PbSnSTe [P1̄], neutral tellurium-site vacancy (V_Te) (next to 2 Pb and 4 Sn), relative to the pure elements, supercell of 32 atoms; HSE06 (remark: doubtful: it includes the strain energy of another functional's geometry); defect formation energy 2.07 eV
CaTi₂IrO₈ [Cmmm], neutral iridium antisite on the titanium site (Ir_Ti), relative to the pure elements, supercell of 24 atoms; SevenNet-0 (machine-learned potential); defect formation energy 6.37 eV
RbAg₃Br₆ [P1], neutral bromine-site vacancy (V_Br) (site 6 of 6), relative to the pure elements, supercell of 30 atoms; PBEsol (remark: doubtful: a reported test of magnetic order or of stability may not show what is said of it); defect formation energy 0.80 eV
Rb₂AgCl₇ [C2/m], neutral chlorine-site vacancy (V_Cl) (next to 2 Cl), relative to the pure elements, supercell of 40 atoms; r²SCAN+rVV10; defect formation energy 1.08 eV
Mo₃VSe₄Te₄ [P3m1], neutral tellurium-site vacancy (v_Te) (site 3 of 4), relative to the pure elements, supercell of 36 atoms; PET-OMat-S (machine-learned potential) (remark: doubtful: it includes the strain energy of another functional's geometry); defect formation energy 2.38 eV
HfMoN [P3m1], neutral molybdenum-site vacancy (V_Mo), relative to the pure elements, supercell of 27 atoms; PBEsol; defect formation energy 2.26 eV
Ti₅Ru₆Zn [Immm], neutral zinc antisite on the ruthenium site (Zn_Ru) (next to 6 Ru, 6 Ti and 2 Zn), relative to the pure elements, supercell of 24 atoms; PET-OMat-S (machine-learned potential); defect formation energy 0.69 eV
Ta₂FeIr₂NiZn₂ [P4̄m2], neutral zinc antisite on the tantalum site (Zn_Ta), relative to the pure elements, supercell of 32 atoms; BEEF-vdW (remark: doubtful: it includes the strain energy of another functional's geometry); defect formation energy 0.79 eV
CaPdZn₁₁ [P1̄], neutral zinc-site vacancy (V_Zn) (site 4 of 7), relative to the pure elements, supercell of 26 atoms; r²SCAN; defect formation energy 0.79 eV
KAuSe₂ [P4/mbm], neutral gold-site vacancy (V_Au), relative to the pure elements, supercell of 32 atoms; PBEsol; defect formation energy 1.51 eV
PdCuGaO₄ [Imma], neutral copper-site vacancy (V_Cu), relative to the pure elements, supercell of 28 atoms; HSE06 (remark: doubtful: it includes the strain energy of another functional's geometry); defect formation energy 1.34 eV
Ti₂HfNb₂C₅ [R3m], neutral niobium antisite on the titanium site (Nb_Ti) (site 2 of 2), relative to the pure elements, supercell of 40 atoms; PET-OMAD-S (machine-learned potential); defect formation energy 0.41 eV
ordered Ga₀.₈₇₅Al₀.₁₂₅P₀.₈₇₅As₀.₁₂₅ [Cm], neutral phosphorus-site vacancy (V_P) (site 5 of 7), relative to the pure elements, supercell of 32 atoms; LDA (remark: doubtful: it includes the strain energy of another functional's geometry); defect formation energy 3.38 eV
Pt₅PdSe₁₂ [C2/m], neutral platinum-site vacancy (V_Pt) (site 2 of 3), relative to the pure elements, supercell of 36 atoms; SevenNet-0 (machine-learned potential) (remark: doubtful: it includes the strain energy of another functional's geometry); defect formation energy 1.96 eV
Mg₃Sc₄Cu [P4/mmm], neutral magnesium-site vacancy (V_Mg) (12-fold site), relative to the pure elements, supercell of 32 atoms; PBEsol; defect formation energy 1.84 eV
TiCo4Al5 [P4/mmm], neutral Ti-on-Co antisite (site 2 of 2), 40-atom cell, from the pure elements; PBEsol; defect formation energy 2.01 eV
YScN₂ [P3̄m1], neutral nitrogen-site vacancy (V_N) (next to 3 Sc and 3 Y), relative to the pure elements, supercell of 48 atoms; r²SCAN; defect formation energy 3.74 eV
Sc₃GaAl₂N₆ [P3̄m1], neutral gallium antisite on the scandium site (Ga_Sc) (site 2 of 2), relative to the pure elements, supercell of 48 atoms; SevenNet-0 (machine-learned potential); defect formation energy 3.67 eV
ZnAl2SnO6 [R3], neutral Zn-on-Al antisite (site 2 of 2), 40-atom cell, from the pure elements; mBEEF (remark: doubtful: it includes the strain energy of another functional's geometry); defect formation energy 6.40 eV
MoCu₃Se₄ [P4̄3m], neutral selenium-site vacancy (V_Se), relative to the pure elements, supercell of 32 atoms; HSE06 (remark: doubtful: it includes the strain energy of another functional's geometry); defect formation energy 2.56 eV
LiBeAs [P63mc], neutral Be vacancy, 72-atom cell, from the pure elements; HSE06 (remark: doubtful: it includes the strain energy of another functional's geometry); defect formation energy 1.59 eV
PbNbO₃ [Pm3̄m], neutral oxygen-site vacancy (V_O), relative to the pure elements, supercell of 40 atoms; PBEsol; defect formation energy 4.45 eV
ordered Ga₀.₅Al₀.₅P₀.₇₅Sb₀.₂₅ [C2], neutral phosphorus antisite on the aluminum site (P_Al), relative to the pure elements, supercell of 32 atoms; r²SCAN; defect formation energy 2.95 eV
ordered Ge₀.₃Si₀.₇ [I4̄m2], neutral silicon-site vacancy (V_Si) (site 2 of 4), 50-atom supercell, Si-rich conditions; LDA (remark: doubtful: it includes the strain energy of another functional's geometry); defect formation energy 4.01 eV